{"compound": "MgAl2SnN4 (1 2 0)", "space_group": "Pmn21", "method": "DFT (r2SCAN)", "specific surface energy [J m-2]": 2.07}
{"compound": "Cu2Ga2GeSiS8 (1 0 0)", "space_group": "C2", "system": "slab: large", "method": "the study of adsorption in HSE06+D4 (starting from r²SCAN's structures)", "ΔE_ads(CO) at the HSE06-D4 level [eV]": -0.69}